DFT results

compound, symmetry, system, functional, remark, result
Ru5Rh, #12, -, r²SCAN+rVV10, -, V/N 13.4 Å³ per atom
HfTaN, #129, -, r2SCAN, -, density of electronic states g(E) within roughly 0.4 eV on either side of the Fermi level 0.435 states/eV per atom
Ca2MnN3, #2, -, HSE06, -, maximum atom-resolved spin moment 0.861 Bohr magnetons
PdAu7, Fm-3m, -, OFR2, -, ΔHf -0.04 eV atom⁻¹
Ba2Mg6In(100) surface, #12, 10.6 Å film, r²SCAN+D3(BJ), -, vacuum work function 2.73 eV
VCu2(10-10) surface, #191, 10.7 Å film, HSE06, doubtful: it includes the strain energy of another functional's geometry, surface energy 2.40 J/m^2
β-W-type Nb3In, -, "titanium-on-indium substitution (Ti_{In}), 1 in 8", r²SCAN+rVV10, -, density of electronic states g(E) within roughly 0.4 eV on either side of the Fermi level 1.142 states/eV per atom
TaVMoC2(11-20) surface, #160, 6.0 Å film, r²SCAN+SOC, -, density of electronic states g(E) within roughly 0.2 eV on either side of the Fermi level 0.654 states/eV per atom